Calculated properties

gas-phase ion-pair formation e⁻ + HCOOMe → O2CH⁻ + CH3⁺ + e⁻, parent molecule: methyl formate / B2GP-PLYP-D3(BJ)//ωB97X-D3(BJ) (remark: not checked against measurements) / thermochemical reaction threshold ΔE(0 K) 10.04 eV
bare Co(0001) versus methylated amorphous SiO2 (a model of SiOCH), with 2.8 Si-CH3 and 1.4 OH per nm², initial uptake of bis(ethylcyclopentadienyl)ruthenium after the inhibitor butanal (100 Pa; a full layer wherever it stays), precursor at 10 Pa / transition-state theory on r2SCAN+rVV10 (no better than guessing on published processes) (remark: this method missed its lab check on sticking probabilities; first steps on ideal surfaces, not a film's selectivity; one patch of a glass that a learned potential made; the limits are for a further step that takes 1 s or no time; the slab may have a lower form; this approach missed its lab check on selectivity; uptake on Co(0001) is rough; uptake on SiOCH may be too high) / lower limit of the common logarithm of the Co(0001)-to-SiOCH uptake-rate ratio at 150 °C -31.8 / log10(uptake rate on Co(0001) / uptake rate on SiOCH) at 150 °C, upper limit -27.8
free-standing (010) slab of monoclinic (P21/c) Hf0.5Zr0.5O2 with 6 cation layers, Hf and Zr in alternate planes, bare / r2SCAN+rVV10 (remark: not checked against measurements) / magnitude of the in-plane cation off-centering relative to the anions at the slab center 0.050 Å / abs. OOP polar displacement, cations vs. anions, film center 0.006 Å
GaAs (110) surface, otherwise clean, reaction PH2* → PH* + H* (decomposition of an adsorbed fragment; the group's H moves to a surface As atom that is three or more bonds from its site, and its P atom bonds to a surface Ga atom that is two bonds from its site) at two bonded surface atoms (Ga-PH2 and As-H), 1.35 nm² cell / r2SCAN+rVV10 / zero-point correction to the activation barrier -0.07 eV / ΔE_ZPE of the reaction -0.03 eV
reaction CHF=CF(g) → CHFC(g) + F(g), parent molecule: 1,2-difluorovinyl radical / CCSD(T)//ωB97X-D3(BJ) (remark: not checked against measurements) / 0 K bond dissociation energy 4.26 eV
OsSi (Pm-3m, no. 221), 0.2 at.% excess Si / RPBE + transition-state theory with r2SCAN vibrations (remark: the same calculation in r2SCAN missed its lab check on diffusion in compounds; a lower path may exist) / -d ln D/d(1/k_BT) at 300 °C, D being the net-transport (not tracer) diffusivity of Si 3.81 eV / log₁₀(D / cm² s⁻¹) for net Si transport at 100 °C (non-tracer) -49.9 / log₁₀(D / cm² s⁻¹) for net Si transport at 300 °C (non-tracer) -31.9 / log₁₀(D / cm² s⁻¹) for net Si transport at 400 °C (non-tracer) -27.0
beta-Ga2O3 (C2/m), vacancy of Ga, on the Ga site with 4 O neighbours at a mean 1.84 Å, net spin 2 μB at charge -1 and 1 μB at charge -2, in a metastable form at charge -2 / HSE06 + one-dimensional multiphonon theory (remark: one charge is never the lowest (negative U); the carrier changes its orbital on the way; from an extrapolated curve; such values missed their lab check badly, and real capture can be far faster) / direct MPE electron capture cross section at 300 K (initial charge -1) 1.9e-18 cm² / direct MPE electron capture cross section at 150 K (initial charge -1) 3.9e-19 cm² / direct MPE electron capture cross section at 450 K (initial charge -1) 4.8e-18 cm² / direct multiphonon rate coefficient for electron capture at T = 300 K into the defect with initial charge q = -1 4.4e-11 cm³/s / apparent activation energy for thermally activated electron capture, from σ_n(T) near 300 K, capture at charge -1 0.06 eV
Cu(100) with 1.0 I per nm² on its terrace, etch step *CuI + *I → CuI2(g) (the Cu is an adatom, and takes I from the terrace), 1.01 nm² cell / r2SCAN+rVV10 / r(Cu-I) at the TS, bond formed 2.98 Å / Cu–I separation at the saddle point (shortest of 3 bonds broken in the reaction) 2.60 Å / length of the longest of 3 scissile Cu-I bonds in the transition-state geometry 4.24 Å / lower bound on the imaginary frequency of the first-order saddle point 39 cm^-1
H-covered Si(001)-2×1, reaction SiH3CH3(g) + H* → SiH2CH3* + H2(g) (exchange with a surface group; the two bonds swap partners) at a surface Ge atom next to Ge, 2.36 nm² cell / transition-state theory on rev-vdW-DF2//r2SCAN+rVV10 (remark: not checked against measurements) / log10(r/s⁻¹) per free site from the gas at 1 Torr and 400 °C -9.0 / log10(r/s⁻¹) per free site from the gas at 1 Torr and 600 °C -6.1 / log10(r/s⁻¹) per free site from the gas at 1 Torr and 800 °C -4.2 / log10(r/s⁻¹) per free site from the gas at 1 Torr and 1000 °C -2.9 / log10 of the rate constant (s⁻¹) for reaction from the adsorbed state at 400 °C -0.6 / log10 of the rate constant (s⁻¹) for reaction from the adsorbed state at 600 °C 2.6
lone F ad-atom on Ru(0001) / transition-state theory on RPBE with r2SCAN+rVV10's prefactor (remark: the same calculation in r2SCAN+rVV10 missed its lab check on barriers; only a scale, as the barrier is under 3 kT) / hopping rate per path in the easiest direction at 25 °C 2.2e+11 s⁻¹ / hopping rate per path in the easiest direction at 100 °C 3.8e+11 s⁻¹ / hopping rate per path in the easiest direction at 250 °C 7e+11 s⁻¹ / hopping rate per path in the easiest direction at 400 °C 9.9e+11 s⁻¹
gaseous CuCl(NH3) / PBE0-D3(BJ) / r(Cu-Cl) between the central atom and the ligand 2.060 Å / r(Cu-N) between the central atom and the ligand 1.914 Å / IAO partial charge of the central Cu atom 0.52 e / QTAIM charge on the central Cu 0.50 e
N/Al3Ta(110) adlayer system with atomic N on the Al termination, 1.4 nm² cell / RPBE//rev-vdW-DF2 (remark: not checked against measurements; the surface itself rearranges; lies above a mixture of thinner and denser layers in rev-vdW-DF2) / integral formation energy per adsorbate at 4.3 nm⁻², referred to gaseous N2 -0.41 eV / integral formation energy per adsorbate at 6.5 nm⁻², referred to gaseous N2 -0.37 eV
Ti-O bond breaking by H2O2(aq), without O-O scission, in TiO2 modeled as a Ti(OH)2F-OTi(OH)3 cluster, 3 further explicit waters, etchant at 1 mol/L, a path on which the metal first binds the new group / ωB97M-V/SMD//B3LYP-D4 (remark: this method missed its lab check; includes the metal's uptake of water; the metal may hold too few waters; forms with a further bridge, which can be much lower, were left out) / electronic energy of the third intermediate relative to the separated reactants (with the bond whole and a new group other than water on the metal) -126.4 kJ/mol / electronic energy ΔE of transition state 4 (H transfer) with respect to the free reactants -79.2 kJ/mol / electronic energy of the fourth intermediate relative to the separated reactants (with the bond whole and a new group other than water on the metal) -123.9 kJ/mol / relative electronic energy of the Ti–O bond-breaking transition state TS5 (separated reactants as zero) -92.4 kJ/mol / electronic energy of the product complex relative to the isolated reactants -87.9 kJ/mol
Ti_5 cluster on the bare buckled-dimer Si(100) surface in its p(2×2) cell, lowest form found, unreacted with the surface / rev-vdW-DF2 (remark: the same calculation in r2SCAN+rVV10 missed its lab check; an atom lies within the surface; a larger cell may hold a lower, longer shape; rests on an intact structure that is metastable against reacting with the surface; the flat form isn't level) / energy gain per atom on clustering of isolated adatoms (positive if clustering is favorable) -0.09 eV / energy per atom above the bulk-metal reference 0.06 eV / E_b = (E_slab + n E_atom − E_cluster/slab)/n 5.32 eV / binding energy relative to separate adsorbed clusters of 3 and 2 atoms (positive if bound) 1.15 eV
OH-terminated α-quartz SiO2(0001) with 9.7 geminal OH groups per nm², ordered monolayer of the aminosilane C10H17NSi (O-H* + R-SiMe2(NMe2) → O-SiMe2R* + HNMe2, R = phenyl), 1.95 molecules per nm², 2 per cell / rev-vdW-DF2 (remark: this kind of calculation missed its lab check; such changes were mostly too negative) / ΔΦ (vacuum level shift, no band bending) -0.92 eV
Mo(s) (Im-3m), etch reaction Mo(s) + 4 CO(g) → Mo(CO)4(g) / r2SCAN+rVV10 / overall reaction energy per removed atom -1.61 eV
In-Ga-Zn oxide (amorphous, 1:1:2 metal atomic ratio), Zn atom (bonded to 4 O at 1.93 to 2.07 Å), defect-free, quenched sample 1 / r2SCAN with semicore states (remark: such values missed their lab check; a learned potential made the glass) / ⁶⁷Zn quadrupolar coupling constant C_Q 27.3 MHz
SiH2 adsorbate on the clean (0001) surface of cobalt, coverage 1.19 per nm², intact / vdW-DF2 / length of the shortest adsorbate-to-surface Si-Co bond 2.29 Å
gas-phase dissociative ionization e⁻ + GaMe2(vinyl) → GaMe2⁺ + C2H3 + 2 e⁻ / B2GP-PLYP-D3(BJ)//ωB97X-D3(BJ) (remark: not checked against measurements) / thermochemical reaction threshold ΔE(0 K) 9.51 eV
CHNH/TiSi(210) (Si termination, lattice parameters b < c < a) / rev-vdW-DF2 / d(C_ads–Si_surf), shortest 1.84 Å / d(C_ads–Ti_surf), shortest 2.22 Å / d(N_ads–Ti_surf), shortest 2.09 Å / C-H bond length of the adsorbed species 1.10 Å / C-N bond length of the adsorbed species 1.38 Å / N-H bond length of the adsorbed species 1.03 Å
vertical heterostructure of one WS2 monolayer on one polar α-In2Se3-type Al2Se3 monolayer, 2×2 on √3×√3 cells, rotated by 30°, the polar layer strained to fit, as the polar layer's dipole switches from away from WS2 to toward it / rev-vdW-DF2 (remark: not checked against measurements) / ΔE per unit area 0.35 meV/Å² / change in the electric potential rise from the lower to the upper vacuum region 3.553 V / average ESP shift at WS2 sites relative to polar-layer sites 1.755 V
pseudomorphic Al on clean TiC(100) / GGA-PBEsol (remark: the same calculation in r2SCAN+rVV10 missed its lab check on wetting) / energy change per atom on transferring metal from its unstrained bulk to monolayer 1 (negative when it wets) -0.32 eV / energy change per atom on transferring metal from its unstrained bulk to monolayer 2 -0.11 eV / energy change per atom on transferring metal from its unstrained bulk to monolayer 3 0.27 eV / change in surface energy on adding the first monolayer, relative to the bulk metal -0.55 J m-2 / binding energy per atom of the first monolayer relative to free atoms (positive = bound) 4.13 eV
Hg4Pt (Im-3m, no. 229), r2SCAN structure / HSE06 + Boltzmann transport with a constant mean free path (remark: the same calculation in r2SCAN missed its lab check) / apparent charge-carrier density from the modulus of the mean Hall constant at 295 K 0.282 ×10²² cm⁻³ / μ_H(295 K) per nm of mean free path 6.08 cm²/Vs
the gas-phase reaction GeH3(OEt) → GeH2(OEt) + H / a collision-limit estimate on r2SCAN-D4//PBE0-D3(BJ) (remark: not checked against measurements) / upper-limit estimate of log10(k_∞ / s⁻¹) at T = 200 °C -19.7 / upper-limit estimate of log10(k_∞ / s⁻¹) at T = 300 °C -13.3 / upper-limit estimate of log10(k_∞ / s⁻¹) at T = 400 °C -8.8